Crystal	Space group	Method	Formation energy from the elements [eV atom⁻¹]	observed
A15 V3Si	Pm-3n	DFT (PBEsol)	-0.5	formation enthalpy -37 kcal/mol (A15, 298 K)